Computed values

With HSE06+SOC, we obtain for Al0.8125Ga0.1875N/GaN on GaN(0001) (remark: this method failed a lab check: barrier for holes) a hole barrier from the first layer into the second of -0.427 eV.
With a dielectric-dependent hybrid+SOC, we obtain for a BiGaO₃/NaSbO₃ heterostructure, (001) orientation, at the in-plane lattice constant of LSAT a hole barrier from the first layer into the second of 1.78 eV, a calculated first layer's gap of 3.34 eV and a calculated second layer's gap of 3.63 eV.
Calculations on a BiAlO₃/NaSbO₃ heterostructure, (001) orientation, at the in-plane lattice constant of CaTiO₃ with a dielectric-dependent hybrid+SOC yield a hole barrier from the first layer into the second of 1.82 eV, a calculated first layer's gap of 2.74 eV and a calculated second layer's gap of 3.93 eV.
With a dielectric-dependent hybrid+SOC, we obtain for a β-Al₀.₂₅In₀.₅Ga₁.₂₅O₃/β-AlIn₀.₅Ga₀.₅O₃ heterostructure, (−201) orientation, at the in-plane lattice constant of β-Al₀.₅In₀.₅GaO₃ (remark: this method failed a lab check: barrier for holes) a hole barrier from the first layer into the second of 0.201 eV.
Calculations on a CdSeTe (Te content 68.75%)/AlSb heterostructure, (110) orientation, at the in-plane lattice constant of CdSe₀.₆₈₇₅Te₀.₃₁₂₅ with HSE06+SOC yield a hole barrier from the first layer into the second of -0.495 eV, a calculated first layer's gap of 1.10 eV and a calculated second layer's gap of 1.49 eV.
With a dielectric-dependent hybrid+SOC, we obtain for β-Ga2O3/β-Al1.25Ga0.75O3 on β-Al1.25Ga0.75O3(010) (remark: this method failed a lab check: barrier for holes) a hole barrier from the first layer into the second of 0.0649 eV.
Calculations on a GaN/AlN heterostructure, (0001) orientation, at the in-plane lattice constant of AlN with HSE06+SOC (remark: this method failed a lab check: barrier for holes) yield a hole barrier from the first layer into the second of 0.894 eV. Experimentally, the interface of GaN with AlN (wurtzite) has a valence band offset of 0.57 eV (in size, film, AlN grown on GaN, strained).
With a dielectric-dependent hybrid+SOC, we obtain for a β-(Al₀.₁₂₅Ga₀.₈₇₅)₂O₃/β-(Al₀.₇₅Ga₀.₂₅)₂O₃ heterostructure, (001) orientation, at the in-plane lattice constant of β-Al₁.₂₅Ga₀.₇₅O₃ (remark: this method failed a lab check: barrier for holes) a hole barrier from the first layer into the second of 0.253 eV.
Calculations on BaSnO3/AgNbO3 on PrScO3(001) with a dielectric-dependent hybrid+SOC yield a hole barrier from the first layer into the second of -1.28 eV, a calculated first layer's gap of 3.55 eV and a calculated second layer's gap of 2.21 eV.
Calculations on an AgNbO₃/SrHfO₃ heterostructure, (001) orientation, at the in-plane lattice constant of NdScO₃ with a dielectric-dependent hybrid+SOC yield a hole barrier from the first layer into the second of 1.26 eV, a calculated first layer's gap of 2.22 eV and a calculated second layer's gap of 6.32 eV.
Calculations on β-Ga2O3/β-AlGaO3 on β-Al0.5Ga1.5O3(001) with a dielectric-dependent hybrid+SOC (remark: this method failed a lab check: barrier for holes) yield a hole barrier from the first layer into the second of 0.0957 eV.
Calculations on SrSnO3/LaInO3 on LaInO3(001) with a dielectric-dependent hybrid+SOC yield a hole barrier from the first layer into the second of -0.650 eV, a calculated first layer's gap of 3.94 eV and a calculated second layer's gap of 4.78 eV.
With a dielectric-dependent hybrid+SOC, we obtain for a NaTa₀.₂₅Nb₀.₇₅O₃/SrTiO₃ heterostructure, (001) orientation, at the in-plane lattice constant of La₀.₅Y₀.₅Ga₀.₂₅Sc₀.₇₅O₃ a hole barrier from the first layer into the second of -0.245 eV, a calculated first layer's gap of 3.33 eV and a calculated second layer's gap of 3.40 eV.
With a dielectric-dependent hybrid+SOC, we obtain for a CaSnO₃/AgNbO₃ heterostructure, (001) orientation, at the in-plane lattice constant of Y₀.₅Bi₀.₅ScO₃ a hole barrier from the first layer into the second of -1.50 eV, a calculated first layer's gap of 4.85 eV and a calculated second layer's gap of 2.25 eV.
With HSE06+SOC, we obtain for ZnO/Cd0.1875Zn0.8125O on Cd0.125Zn0.875O(0001) (remark: this method failed a lab check: barrier for holes) a hole barrier from the first layer into the second of -0.108 eV.
Calculations on PbTiO3/CaZrO3 on PbTiO3(001) with a dielectric-dependent hybrid+SOC yield a hole barrier from the first layer into the second of 1.44 eV, a calculated first layer's gap of 2.47 eV and a calculated second layer's gap of 6.22 eV.
With HSE06+SOC, we obtain for a MgSe/InAlP (In content 75%) heterostructure, (110) orientation, at the in-plane lattice constant of In₀.₃₁₂₅Ga₀.₆₈₇₅As a hole barrier from the first layer into the second of -1.19 eV, a calculated first layer's gap of 3.50 eV and a calculated second layer's gap of 1.94 eV.
With a dielectric-dependent hybrid+SOC, we obtain for β-Ga2O3/β-Al0.5In0.25Ga1.25O3 on β-Ga2O3(001) (remark: this method failed a lab check: barrier for holes) a hole barrier from the first layer into the second of -0.0669 eV.
Calculations on a PbTiO₃/NaTa₀.₂₅Sb₀.₇₅O₃ heterostructure, (001) orientation, at the in-plane lattice constant of LSAT with a dielectric-dependent hybrid+SOC yield a hole barrier from the first layer into the second of 2.14 eV, a calculated first layer's gap of 2.30 eV and a calculated second layer's gap of 4.61 eV.
Calculations on a NaSbO₃/PbTi₀.₂₅Ge₀.₇₅O₃ heterostructure, (001) orientation, at the in-plane lattice constant of LSAT with a dielectric-dependent hybrid+SOC yield a hole barrier from the first layer into the second of -1.81 eV, a calculated first layer's gap of 3.63 eV and a calculated second layer's gap of 2.77 eV.
Calculations on an InAsP (P content 62.5%)/CdSSe (Se content 31.25%) heterostructure, (110) orientation, at the in-plane lattice constant of CdS₀.₆₈₇₅Se₀.₃₁₂₅ with HSE06+SOC yield a hole barrier from the first layer into the second of 0.883 eV, a calculated first layer's gap of 0.951 eV and a calculated second layer's gap of 1.80 eV.
Calculations on PbTi0.5Ge0.5O3/CaHf0.25Sn0.75O3 on LSAT(001) with a dielectric-dependent hybrid+SOC yield a hole barrier from the first layer into the second of 1.60 eV, a calculated first layer's gap of 3.31 eV and a calculated second layer's gap of 6.00 eV.
Calculations on a β-Al₀.₇₅In₀.₂₅GaO₃/β-(Al₀.₇₅Ga₀.₂₅)₂O₃ heterostructure, (001) orientation, at the in-plane lattice constant of β-Al₁.₂₅In₀.₂₅Ga₀.₅O₃ with a dielectric-dependent hybrid+SOC (remark: this method failed a lab check: barrier for holes) yield a hole barrier from the first layer into the second of 0.267 eV.
With HSE06+SOC, we obtain for an InGaN (In content 12.5%)/InGaN (In content 37.5%) heterostructure, (0001) orientation, at the in-plane lattice constant of In₀.₂₅Ga₀.₇₅N (remark: this method failed a lab check: barrier for holes) a hole barrier from the first layer into the second of -0.195 eV.
With a dielectric-dependent hybrid+SOC, we obtain for BaSnO3/BiLuO3 on LaYO3(001) a hole barrier from the first layer into the second of -0.805 eV, a calculated first layer's gap of 2.45 eV and a calculated second layer's gap of 3.57 eV.
With a dielectric-dependent hybrid+SOC, we obtain for a β-(Al0.125Ga0.875)2O3/β-AlIn0.25Ga0.75O3 heterostructure, (−201) orientation, at the in-plane lattice constant of β-(Al0.125Ga0.875)2O3 (remark: this method failed a lab check: barrier for holes) a hole barrier from the first layer into the second of 0.0212 eV.
With HSE06+SOC, we obtain for a ZnSTe (Te content 50%)/InAlP (In content 12.5%) heterostructure, (110) orientation, at the in-plane lattice constant of GaAs₀.₇₁P₀.₂₉ a hole barrier from the first layer into the second of 0.451 eV, a calculated first layer's gap of 2.21 eV and a calculated second layer's gap of 2.16 eV.
With HSE06+SOC, we obtain for a GaN/InAlN (In content 12.5%) heterostructure, (0001) orientation, at the in-plane lattice constant of ZnO (remark: this method failed a lab check: barrier for holes) a hole barrier from the first layer into the second of 0.416 eV.
With HSE06+SOC, we obtain for an InGaN (In content 12.5%)/AlGaN (Al content 37.5%) heterostructure, (0001) orientation, at the in-plane lattice constant of GaN (remark: this method failed a lab check: barrier for holes) a hole barrier from the first layer into the second of 0.374 eV.
With HSE06+SOC, we obtain for an InGaN (In content 12.5%)/AlN heterostructure, (0001) orientation, at the in-plane lattice constant of Al₀.₃₁₂₅Ga₀.₆₈₇₅N (remark: this method failed a lab check: barrier for holes) a hole barrier from the first layer into the second of 0.767 eV.
With a dielectric-dependent hybrid+SOC, we obtain for a β-Al₀.₅In₀.₂₅Ga₁.₂₅O₃/β-(Al₀.₃₇₅Ga₀.₆₂₅)₂O₃ heterostructure, (010) orientation, at the in-plane lattice constant of β-Ga₂O₃ (remark: this method failed a lab check: barrier for holes) a hole barrier from the first layer into the second of 0.0675 eV.
With a dielectric-dependent hybrid+SOC, we obtain for a PbTiO₃/NaTa₀.₅Sb₀.₅O₃ heterostructure, (001) orientation, at the in-plane lattice constant of LaAl₀.₅Ga₀.₅O₃ a hole barrier from the first layer into the second of 2.04 eV, a calculated first layer's gap of 2.24 eV and a calculated second layer's gap of 5.53 eV.